Sc4Ir3 (R-3m, rhombohedral), uniaxial strain ∥ [11-20]: +1% by SCAN+rVV10 -> near-Fermi-level density of states (DOS, window half-width ≈ 0.2 eV) 0.597 states/eV per atom